Computed values

When the Ti–O complex (Ti_Al–O_N) in wurtzite aluminum nitride (charge -1, spin 3/2, about C1 symmetry, nucleus: Al with 1 O at 1.80 Å and 3 N at 1.86 to 1.88 Å, 3.21 Å from the atom with the most spin) is calculated with DD-PBE0 on HSE06 geometries, the ²⁷Al nuclear quadrupole coupling constant (NQCC) is 6.89 MHz and the integrated spin magnetization in the atom's Voronoi volume is 0.012 electrons.